Simulation summary

compound & system & functional & remark & result \\
\hline
vacuum-separated ZrO₂ (-111) slab containing 5 cation layers and constructed from the monoclinic structure (space group P21/c) & 2 × (O → NH) per face per cell, cell area 44 Å² & one-shot HSE06 on r2SCAN+rVV10 orbitals and geometries & this method missed its lab check; sensitive to the arrangement of H; the k-mesh can miss a band edge & E_vac − E_VBM(bulk) averaged over both surfaces 6.79 eV \\
substrate-free HfO₂ film with a thickness of 4 cation layers, cut parallel to the (111) plane of the polar Pca21 crystal & polar along c, both faces bare & HSE06 on r2SCAN+rVV10 geometries & not checked against measurements; the k-mesh can miss a band edge & IE (positive polar face) 6.09 eV; E_vac − E_VBM at the negative polar surface 7.96 eV; Eea (positively polarised face) 1.85 eV; EA (negative polar face) 3.72 eV; calculated bandgap energy (counting any surface states) 4.23 eV \\
substrate-free Hf₀.₅Zr₀.₅O₂ film with a thickness of 3 cation layers, cut parallel to the (110) plane of the polar Pca21 crystal & polar c axis, layer-by-layer Hf/Zr ordering, no adsorbates & r2SCAN+rVV10 & not checked against measurements; it may have no barrier to the lower form; only metastable; the k-mesh can miss a band edge & ionisation energy on the higher-vacuum-level side 5.15 eV; ionization energy of the surface with the lower vacuum level 5.11 eV; higher-vacuum-level-side electron affinity 1.79 eV; electron affinity Eea of the termination with the lower vacuum energy 1.76 eV; calculated bandgap energy (counting any surface states) 3.35 eV \\
a free-standing (100) film of 3 cation layers cut from anatase (I41/amd) TiO2 & bare & one-shot HSE06 on r2SCAN+rVV10 orbitals and geometries & not checked against measurements; it may have no barrier to the lower form; only metastable; the k-mesh can miss a band edge & mean IE of the two faces 7.97 eV \\